Ta3Al5 in No. 47, sheared by +1.5% between the [010] and [001] axes; DFT (PBEsol); electronic DOS in a window of about ±0.2 eV centered on the Fermi energy 0.500 states/eV per atom; strain energy per atom 1.067 meV atom⁻¹; τ_shear 1.420 GPa